{"formula": "Nb2CAl", "sg": "R-3m, rhombohedral", "case": "point defect B_C, substituted fraction x = 1/7", "xc": "DFT-PBE", "length of lattice vector a [Å]": 3.136, "c lattice constant [Å]": 21.12, "mean dopant-site bond length (CN = 6) [Å]": 2.214, "relative change in volume per atom [%]": 0.496}